DFT results

Within r²SCAN+rVV10 with HSE06 band edges, cubic HfN(100)/orthorhombic AlGaN₂(010) [wurtzite (10-10)] (remark: this method failed a lab check: a barrier's change between two metals on one substrate) is found to have a Φ_Bn of 2.19 eV and a Φ_Bp of 2.19 eV.